1. CrIr2Zn [P63/mmc]: r²SCAN density 15.20 g/cm³, energy above competing phases 84 meV/atom, cohesive energy 4.99 eV/atom, states at Fermi level 0.58 per eV per atom
2. double perovskite Ba<sub>2</sub>ScNbO<sub>6</sub>: r²SCANh calculated least direct gap 4.07 eV, density 6.08 g/cm³
3. Ba<sub>2</sub>HfS<sub>4</sub> [No. 139]: r²SCAN electronic permittivity by r2SCAN 6.15
4. ScCuGe [No. 216]: r²SCAN magnetic moment 0.00 μB per atom
5. Ru<sub>3</sub>SnB [No. 221]: GGA-PBE volume 14.1 Å³ per atom
6. Pd<sub>3</sub>Al [No. 221]: r²SCAN bulk modulus 182 GPa
7. YTeI [No. 59]: r²SCAN+rVV10 density 4.99 g/cm³, energy above competing phases 4 meV/atom, cohesive energy 4.42 eV/atom
8. TlSnCl2F [Imm2]: r²SCAN+rVV10 density 5.43 g/cm³, energy above competing phases 24 meV/atom, cohesive energy 3.44 eV/atom
9. BaAuAl<sub>2</sub>Ge [No. 107]: GGA-PBE magnetic moment 0.00 μB per atom
10. NaAgCu<sub>2</sub>O<sub>4</sub> [No. 12]: HSE (remark: relaxed again to a volume 8% larger than its try's) bulk modulus in HSE06 46 GPa, shear modulus in HSE06 22 GPa, Young's modulus in HSE06 58 GPa
11. Li<sub>2</sub>Mn<sub>2</sub>GaTe<sub>5</sub> [No. 12]: r²SCAN largest atomic moment 4.31 μB, magnetisation 0.00 T, size of the spin polarisation at Fermi level 0.0 %, lead of parallel spins over the best other order -45 meV per magnetic atom
12. Sc<sub>3</sub>Pt<sub>4</sub>Al<sub>2</sub> [No. 189]: r²SCAN formation energy -1.02 eV per atom
13. RbCaAgTe<sub>2</sub> [No. 119]: HSEsol formation energy -1.11 eV per atom
14. ordered Cd<sub>0.5</sub>Zn<sub>0.5</sub>S [No. 122]: r²SCAN+rVV10 shear modulus 24 GPa, Young's modulus 65 GPa
15. Cs2PbFe(CN)6 [Fm-3m]: r²SCAN+rVV10 density 3.23 g/cm³, energy above competing phases 108 meV/atom, cohesive energy 5.40 eV/atom
16. Ba3Gd2Th5As10 [P-3m1]: r²SCAN+rVV10 density 7.51 g/cm³, energy above competing phases 7 meV/atom, cohesive energy 5.51 eV/atom, states at Fermi level 0.23 per eV per atom
17. KU<sub>2</sub>O<sub>6</sub> [No. 129]: r²SCAN (remark: the magnetic order is undecided) largest atomic moment 0.89 μB, magnetisation 0.00 T, lead of parallel spins over the best other order 0.0 meV per magnetic atom
18. KAlO2 [P212121]: r²SCAN magnetic moment 0.00 μB per atom
19. Hf<sub>3</sub>Ge<sub>2</sub> [No. 127]: r²SCAN magnetic moment 0.00 μB per atom
20. MoBe<sub>4</sub>Si [No. 216]: r²SCAN magnetic moment 0.00 μB per atom
21. HfZrSe<sub>2</sub>S<sub>2</sub> [No. 156]: r²SCAN+rVV10 density 5.67 g/cm³, energy above competing phases 11 meV/atom, cohesive energy 5.71 eV/atom
22. Föppl-structure Li<sub>2</sub>O<sub>2</sub>: r²SCAN density 2.39 g/cm³, cohesive energy 3.74 eV/atom; vs experiment: density = 2.31 g/cm³ (hexagonal, 298 K)
23. WC-type ZrTe: derived from r²SCAN and from the RPA on formation and cohesion (on PBE's orbitals) correction by the RPA to the formation energy -0.03 eV per atom
24. Ac<sub>2</sub>CuO<sub>4</sub> [No. 139]: r²SCAN largest atomic moment 0.50 μB, magnetisation 0.00 T, lead of parallel spins over the best other order -92.8 meV per magnetic atom
25. Cs<sub>2</sub>BaGe<sub>4</sub> [No. 121]: r²SCAN volume 40.1 Å³ per atom
26. Lu(CN<sub>2</sub>)Cl [No. 65]: GGA-PBE density 4.23 g/cm³, energy above competing phases 35 meV/atom, cohesive energy 5.94 eV/atom
27. Co<sub>2</sub>NiGe [No. 63]: r²SCAN volume 11.3 Å³ per atom
28. BaMg2TeO6 [P-31c]: r²SCAN formation energy -2.36 eV per atom
29. CaGeF<sub>6</sub> [No. 148]: DD-r²SCANH with spin-orbit coupling calculated band gap 13.30 eV
30. Cs<sub>2</sub>CaCdH<sub>6</sub> [No. 225]: PBE0 formation energy -0.23 eV per atom
31. LaCo<sub>2</sub>AsN [No. 63]: r²SCAN spin polarisation of a current along its best direction 4 %, largest altermagnetic splitting 0.37 eV, mean altermagnetic splitting 0.046 eV, lead of the best altermagnetic order over the best other 20.1 meV per magnetic atom
32. Sr<sub>4</sub>Fe<sub>3</sub>CrO<sub>8</sub> [No. 123]: r²SCAN density 5.30 g/cm³, energy above competing phases 89 meV/atom, cohesive energy 5.27 eV/atom, states at Fermi level 0.03 per eV per atom